Computed values

Formula & System & Functional & Remark & Result \\
\hline
the reaction Ru(CO)4* → Ru(CO)3* + CO* on Ru(0001) precovered with 7.9 O per nm² & 1.02 nm² cell & harmonic transition-state theory on rev-vdW-DF2 & this method missed its lab check on clean surfaces' barriers & log10 of the forward rate constant in s⁻¹ (200 °C) 10.8; log10 of the forward rate constant in s⁻¹ (300 °C) 11.2; log10 of the forward rate constant in s⁻¹ (400 °C) 11.4; log10 of the backward rate constant in s⁻¹ (300 °C, per site at unit coverages) 10.0; log10 of the reaction probability per collision from the gas (300 °C, if the layer doesn't block it) 0.0 \\
OSiO* → SiO* + O* on the Si-terminated C54-TiSi$_{2}$(111) surface & - & harmonic transition-state theory on r2SCAN+rVV10//rev-vdW-DF2 & the same calculation in rev-vdW-DF2 missed its lab check on barriers; the surface itself rearranges & log10 of the forward rate constant in s⁻¹ (200 °C) 6.4; log10 of the forward rate constant in s⁻¹ (300 °C) 7.5; log10 of the forward rate constant in s⁻¹ (400 °C) 8.3 \\
cleavage of hydrogen from surface-bound Ti(C$_{2}$H$_{5}$)Br$_{3}$, with Ti(C$_{2}$H$_{4}$)Br$_{3}$ and H both staying adsorbed, on Al$_{3}$Ti(110) terminated by aluminum & - & harmonic transition-state theory on r2SCAN+rVV10//rev-vdW-DF2 & the same calculation in rev-vdW-DF2 missed its lab check on barriers & log10 of the forward rate constant in s⁻¹ (200 °C) -1.7; log10 of the forward rate constant in s⁻¹ (300 °C) 0.8; log10 of the forward rate constant in s⁻¹ (400 °C) 2.5; log10 of the backward rate constant in s⁻¹ (300 °C, per site at unit coverages) 3.3 \\
the reaction CHCHCHCCCHO* → CCHCHCCCHO* + H* on Rh(211) & - & harmonic transition-state theory on rev-vdW-DF2 & this method missed its lab check on barriers & log10 of the forward rate constant in s⁻¹ (200 °C) 10.2; log10 of the forward rate constant in s⁻¹ (300 °C) 10.7; log10 of the forward rate constant in s⁻¹ (400 °C) 11.1; log10 of the backward rate constant in s⁻¹ (300 °C, per site at unit coverages) 6.2 \\
surface dissociation step CH$_{3}$Cl* + * → CH$_{3}$* + Cl* on Al/Ir-terminated IrAl(110) & - & harmonic transition-state theory on RPBE//rev-vdW-DF2 & the reactant is unbound in this method, so this means little & log10 of the forward rate constant in s⁻¹ (200 °C) 5.0; log10 of the forward rate constant in s⁻¹ (300 °C) 6.6; log10 of the forward rate constant in s⁻¹ (400 °C) 7.7 \\
BHN(CH$_{3}$)$_{2}$(ads) → N(CH$_{3}$)$_{2}$(ads) + BH(ads) on W(110) & - & harmonic transition-state theory on RPBE//rev-vdW-DF2 & - & log10 of the forward rate constant in s⁻¹ (200 °C) 0.2; log10 of the forward rate constant in s⁻¹ (300 °C) 2.5; log10 of the forward rate constant in s⁻¹ (400 °C) 4.1; log10 of the backward rate constant in s⁻¹ (300 °C, per site at unit coverages) 5.3 \\
CH$_{3}$NCH(O)O(ads) → CH$_{3}$NCHO(ads) + O(ads) on the Cu(111) surface & - & harmonic transition-state theory on rev-vdW-DF2 & this method missed its lab check on barriers & log10 of the forward rate constant in s⁻¹ (200 °C) 11.3; log10 of the forward rate constant in s⁻¹ (300 °C) 11.6; log10 of the forward rate constant in s⁻¹ (400 °C) 11.8; log10 of the backward rate constant in s⁻¹ (300 °C, per site at unit coverages) 1.0 \\
the reaction CH2CNCH* → CH2CNC* + H* on Ir(111) & - & harmonic transition-state theory on rev-vdW-DF2 & this method missed its lab check on barriers & log10 of the forward rate constant in s⁻¹ (200 °C) 7.1; log10 of the forward rate constant in s⁻¹ (300 °C) 8.1; log10 of the forward rate constant in s⁻¹ (400 °C) 8.8; log10 of the backward rate constant in s⁻¹ (300 °C, per site at unit coverages) 8.4 \\
reaction Ta((CH3)3CN)* → TaN* + CH3C(CH3)CH3* on N-terminated ε-TaN(10-11) & - & harmonic transition-state theory on optB88-vdW//rev-vdW-DF2 & the same calculation in rev-vdW-DF2 missed its lab check on barriers; a lower path, on which other bonds change too, may exist; the barrier may be too low, as DFT didn't follow the whole path & log10 of the forward rate constant in s⁻¹ (200 °C) 0.0; log10 of the forward rate constant in s⁻¹ (300 °C) 2.3; log10 of the forward rate constant in s⁻¹ (400 °C) 4.0; log10 of the backward rate constant in s⁻¹ (300 °C, per site at unit coverages) -4.7 \\
surface reaction CH$_{3}$C_ads → CH$_{3}$_ads + C$_{ads}$ at the Si-terminated (10-12) surface of TaSi$_{2}$ & - & harmonic transition-state theory on r2SCAN+rVV10//rev-vdW-DF2 & the same calculation in rev-vdW-DF2 missed its lab check on barriers; the surface itself rearranges & log10 of the forward rate constant in s⁻¹ (200 °C) -8.7; log10 of the forward rate constant in s⁻¹ (300 °C) -4.8; log10 of the forward rate constant in s⁻¹ (400 °C) -2.0; log10 of the backward rate constant in s⁻¹ (300 °C, per site at unit coverages) -0.9 \\
the reaction Cu(hfac)2* → Cu(CF3C(O)CC(CF3)O)(hfac)* + H* on Al-terminated θ-CuAl2(001) precovered with 3.8 C2H5 per nm² & 1.83 nm² cell, hfac: hexafluoroacetylacetonate & harmonic transition-state theory on optB88-vdW//rev-vdW-DF2 & the same calculation in rev-vdW-DF2 missed its lab check on clean surfaces' barriers; the surface itself rearranges; the barrier may be too high, as the path starts above the reactants' lowest state; the layer rearranges into a higher form than its reference, and a lower one may exist; may be too fast, as any rise to the separated fragments isn't counted & log10 of the forward rate constant in s⁻¹ (200 °C) -12.0; log10 of the forward rate constant in s⁻¹ (300 °C) -7.5; log10 of the forward rate constant in s⁻¹ (400 °C) -4.4 \\
decomposition Al(C$_{2}$H$_{5}$)$_{2}$F* → Al(C$_{2}$H$_{5}$)$_{2}$* + F* over Al-terminated γ-TiAl(110) & - & harmonic transition-state theory on rev-vdW-DF2 & this method missed its lab check on barriers; a reactant or product has no intact minimum & log10 of the forward rate constant in s⁻¹ (200 °C) 7.8; log10 of the forward rate constant in s⁻¹ (300 °C) 8.8; log10 of the forward rate constant in s⁻¹ (400 °C) 9.4; log10 of the reaction probability per collision from the gas (300 °C) 0.0 \\
surface dissociation step HCHO* + * → HCO* + H* on Co/Si-terminated CoSi(100) & - & harmonic transition-state theory on optB88-vdW//rev-vdW-DF2 & the same calculation in rev-vdW-DF2 missed its lab check on barriers & log10 of the forward rate constant in s⁻¹ (200 °C) 9.0; log10 of the forward rate constant in s⁻¹ (300 °C) 9.7; log10 of the forward rate constant in s⁻¹ (400 °C) 10.2; log10 of the backward rate constant in s⁻¹ (300 °C, per site at unit coverages) 10.4; log10 of the reaction probability per collision from the gas (300 °C) 0.0 \\
surface dissociation step CH$_{3}$NH$_{2}$* + * → CH$_{3}$NH* + H* on Al/Ni-terminated NiAl(110) & - & harmonic transition-state theory on r2SCAN+rVV10//rev-vdW-DF2 & the same calculation in rev-vdW-DF2 missed its lab check on barriers & log10 of the forward rate constant in s⁻¹ (200 °C) 2.8; log10 of the forward rate constant in s⁻¹ (300 °C) 4.6; log10 of the forward rate constant in s⁻¹ (400 °C) 5.9; log10 of the backward rate constant in s⁻¹ (300 °C, per site at unit coverages) 4.9; log10 of the reaction probability per collision from the gas (300 °C) -2.1 \\
CH$_{2}$NC* ⟶ CHNC* + H* at the Si-terminated (011) facet of IrSi (lattice constants b < a < c) & - & harmonic transition-state theory on optB88-vdW//rev-vdW-DF2 & the same calculation in rev-vdW-DF2 missed its lab check on barriers & log10 of the forward rate constant in s⁻¹ (200 °C) 2.2; log10 of the forward rate constant in s⁻¹ (300 °C) 4.1; log10 of the forward rate constant in s⁻¹ (400 °C) 5.4; log10 of the backward rate constant in s⁻¹ (300 °C, per site at unit coverages) 8.7 \\
the reaction Al(CH3CH(CH2)CH3)2* + RhCl3* → Al(CH3CH(CH2)CH3)2Cl* + RhCl2* on Al/Rh-terminated RhAl(110) & - & harmonic transition-state theory on r2SCAN+rVV10//rev-vdW-DF2 & the same calculation in rev-vdW-DF2 missed its lab check on barriers & log10 of the forward rate constant in s⁻¹ (200 °C, per site at unit coverages) 3.0; log10 of the forward rate constant in s⁻¹ (300 °C, per site at unit coverages) 4.8; log10 of the forward rate constant in s⁻¹ (400 °C, per site at unit coverages) 6.0 \\